At the rVV10 level, GaBi2SbTe6 in P1, no. 1 (remark: doubtful: the gap is so narrow that the bands may be inverted) shows an electron effective mass m* of 0.24 m0.
At the DFT-r2SCAN level, Bi2Si2O7 in C2/m, no. 12 (under biaxial strain of +1% in the (001) plane, other dimensions fixed) shows an electron effective mass m* of 0.74 m0.
At the vdW-DF-cx level, TlAlF6 (thallium aluminum fluoride) in R-3, no. 148 shows an electron effective mass m* of 0.67 m0.
According to DFT-PBEsol, tetragonal YNbO4 in I41/a has an electron effective mass m* of 2.09 m0.